Calculated properties

With DFT-LDA, we obtain for a (110) slab of cubic F₆K₂Si (space group Fm-3m) (film thickness 11.4 Å) an electron affinity of 1.7 eV.

Calculations on the (100) surface of CoF2 (space group P42/mnm) (9.2 Å film) with GGA-PBEsol yield an average nearest-neighbor distance ⟨d_NN⟩ of 1.961 Å, a distance between the top and bottom atomic planes of the slab of 8.936 Å and a closest atom–atom distance of 1.939 Å.

With AM05, we obtain for CoFe (space group P2₁/m) a calculated band-gap energy of 0.0 eV. As measured, CoFe (phase not stated) has a band gap of 0 eV (metallic, no gap).

Calculations on the (11-20) surface of Li5TlIn (space group R3m) (9.1 Å film) with DFT-LDA yield a surface formation energy of 0.7 J m⁻².

Calculations on a (11-20) slab of Al₂O₃ (space group R3m) (film thickness 4.5 Å) with DFT-LDA (remark: doubtful: it includes the strain energy of another functional's geometry) yield a surface formation energy of 2.2 J m⁻². As measured, Al2O3 (phase not stated) has a mean surface energy of 0.9 J/m².

With r2SCAN meta-GGA, we obtain for a nanosheet of InSe an electron affinity of 3.7 eV.

With GGA-PBEsol, we obtain for a (001) slab of C54 Si₂Ti (film thickness 10.6 Å) a work function φ of 3.8 eV. Experiment gives Si2Ti (Fddd) a work function of 4 eV.

Calculations on a nanosheet of Se₄SnTi (space group C2/m) (2-layer stack) with PBE+D3(BJ) yield a calculated band-gap energy of 0.0 eV.

Calculations on GeNbSi₃Ti (space group C2) with PET-OMAD-S (machine-learned potential) yield a shear modulus (VRH average) of 109.1 GPa, a VRH Young's modulus of 261.9 GPa, a Poisson's ratio ν_H in the Hill approximation of 0.201, a longitudinal sound velocity v_l (polycrystalline) of 7.160 km/s, a S-wave velocity of the polycrystalline material of 4.382 km/s and a Debye temperature derived from elastic moduli of 590.7 K.

Calculations on a Cd dopant on a Bi site (Cd_Bi) in BiMg₃ (space group Pm-3m) (dopant: Cd, 25%) with GGA-PBE yield an electronic DOS in a window of about ±0.4 eV centered on the Fermi energy of 0.416 states/eV per atom.

With PET-MAD-S 1.6+D3(BJ) (machine-learned potential), we obtain for a nanosheet of GaIn₅Se₆ (space group Cm) (2-layer stack) a cleaving energy of 0.3 J m⁻².

With HSE06 hybrid DFT, we obtain for ordered Mg₀.₈₇₅Zn₀.₁₂₅O (space group Cmmm) a calculated max. energy gap near E_F of 5.631 eV and a calculated energy gap between occupied and unoccupied states of 5.631 eV.

With r2SCAN meta-GGA, we obtain for a neutral H interstitial defect (Hᵢ) in C₃Ta₂Zr (space group P-3m1) (24-site supercell, all Δμ = 0 relative to the elemental phases) an energy of formation of 1.6 eV.

Calculations on ordered Sn₀.₅Ge₀.₅O₂ (space group Cmmm) with RPBE yield a calculated band-gap energy of 0.8 eV.

With MACE-MPA-0 (machine-learned potential), we obtain for HfMoN₃Ti (space group Pm) a mean atomic volume of 11 Å^3/atom.

Calculations on a neutral Se-on-Pt antisite in ZrPtSe3Te (space group P3m1) (24-atom cell) with r²SCAN+D3(BJ) yield a mean radial displacement of the defect's first coordination shell (positive outward) of 0.150 Å and a maximum host-atom displacement Δr_max of 0.199 Å.